Simulation summary

- monoclinic Al3SbS4Se2 (Cm): DFT (PBEsol) bulk modulus B 24 GPa
- YAgTe2 (P212121): DFT-LDA (remark: doubtful: it includes the strain energy of another functional's geometry) formation enthalpy -0.86 eV per atom
- tetragonal Hg2ZnSeTe2 (I-4m2): Stillinger-Weber (force field) bulk modulus B 48 GPa
- orthorhombic PdO2F (C222_1): r2SCAN meta-GGA average volume per atom 11.5 Å3/atom